According to r2SCAN+D3(BJ)-ATM, a sheet of WVS4 [C2/m] (1 layer) has a formation energy from the elements of -1.0 eV per atom.

According to PET-MAD-S 1.6 (machine-learned potential), Al2 Ga1 In1 Te4 [#23] has a formation energy from the elements of -0.3 eV per atom.

At the PET-MAD-S 1.6+D3(BJ) (machine-learned potential) level, zinc-blende GaAs [F-43m] shows a formation energy from the elements of -0.4 eV per atom. In the lab, it shows a formation enthalpy of -74 kJ/mol (zincblende).

At the DFT (PBEsol) level, As1 Nb1 P1 Ta1 [#44] shows a formation energy from the elements of -0.9 eV per atom.

According to MACE-MPA-0+D3(BJ) (machine-learned potential), Ga1 O6 Sc3 [#146] has a formation energy from the elements of -3.2 eV per atom.

At the MACE-MPA-0 (machine-learned potential) level, BiSbSe3 [Pnma] shows a formation energy from the elements of -0.3 eV per atom.

According to RPBE, Bi3 Li4 Mg1 [#139] has a formation energy from the elements of -0.3 eV per atom.

At the SCAN level, Hf4 Sn1 Tl2 [#65] (remark: doubtful: it includes the strain energy of another functional's geometry) shows a formation energy from the elements of 0.0 eV per atom.

At the PET-OMat-S (machine-learned potential) level, TiTaGe2Si2 [F222] shows a formation energy from the elements of -0.4 eV per atom.

According to DFT (PBE), Zn3CdO4 [Pm-3m] has a formation energy from the elements of -1.1 eV per atom.

At the SevenNet-0 (machine-learned potential) level, Ni3PtGeSi3 [Pm] shows a formation energy from the elements of -0.5 eV per atom.

At the SevenNet-l3i5 (machine-learned potential) level, ordered Rb₀.₇₅Na₀.₂₅O₃ [#121] shows a formation energy from the elements of -0.6 eV per atom.

At the MACE-MPA-0+D3(BJ) (machine-learned potential) level, Al4In2Ga2Te3Se5 [Pm] shows a formation energy from the elements of -0.5 eV per atom.

At the r2SCAN meta-GGA level, Hf4PtCd [C2/m] (remark: doubtful: it includes the strain energy of another functional's geometry) shows a formation energy from the elements of -0.4 eV per atom.

At the PET-OMat-S (machine-learned potential) level, Cd1 Hg1 S1 Te1 [#160] shows a formation energy from the elements of -0.3 eV per atom.

According to DFT (PBEsol), ordered Hf₀.₂₅Ti₀.₇₅ [#44] has a formation energy from the elements of 0.0 eV per atom.

According to PW91, ordered Ca₀.₂₅Sr₀.₇₅ [#221] has a formation energy from the elements of 0.0 eV per atom.

At the DFT-LDA level, Be1 Ca1 Ge2 Zn1 [#129] shows a formation energy from the elements of -0.4 eV per atom.

At the MACE-MPA-0 (machine-learned potential) level, Mg1 O8 Rh4 Zn1 [#216] shows a formation energy from the elements of -1.2 eV per atom.

According to PET-MAD-S 1.6 (machine-learned potential), Bi1 Sb1 Te3 [#160] (remark: doubtful: it includes the strain energy of another functional's geometry) has a formation energy from the elements of -0.2 eV per atom.

According to DFT (PBEsol), Al3 Co1 Ni1 Rh2 Ti1 [#38] has a formation energy from the elements of -0.8 eV per atom.

At the DFT (PBE) level, Li2GaPTe [P4/mmm] shows a formation energy from the elements of -0.5 eV per atom.

According to DFT (PBEsol), Al2 Ga3 In1 N6 [#157] has a formation energy from the elements of -0.8 eV per atom.

According to r2SCAN+rVV10, Al3 Hf2 [#43] (remark: doubtful: it includes the strain energy of another functional's geometry) has a formation energy from the elements of -0.5 eV per atom.

According to PET-OMat-S (machine-learned potential), Ru2 Si2 Y1 [#139] has a formation energy from the elements of -0.9 eV per atom.

According to r2SCAN meta-GGA, Ru3NiPt2Al6 [Cmmm] has a formation energy from the elements of -0.9 eV per atom.

At the DFT (PBE) level, N3 Nb1 Ti1 Zr1 [#44] shows a formation energy from the elements of -1.5 eV per atom.

At the MACE-MPA-0 (machine-learned potential) level, a sheet of Ge4Te3S shows a formation energy from the elements of -0.1 eV per atom.

According to r2SCAN meta-GGA, Al1 In1 N6 Sc4 [#12] has a formation energy from the elements of -1.6 eV per atom.

At the PET-OMat-S (machine-learned potential) level, Br2 Ge1 I2 Pb1 [#10] (remark: doubtful: it includes the strain energy of another functional's geometry) shows a formation energy from the elements of -0.7 eV per atom.

According to r2SCAN meta-GGA, ferroelectric orthorhombic hafnium oxide has a formation energy from the elements of -3.9 eV per atom. In the lab, HfO2 (phase not stated) shows a formation enthalpy of -1118 kJ/mol (298 K).

At the DFT-LDA level, Al2 Ga1 N5 Sc2 [#44] (remark: doubtful: it includes the strain energy of another functional's geometry) shows a formation energy from the elements of -1.8 eV per atom.